First-principles data

Within r2SCAN, Ta3B4 [Immm] (uniaxial strain ε = -0.75% along [001]) is found to have a distance from boron to the furthest atom in its first coordination sphere of 1.843 Å and an average lateral strain of 0.173 %.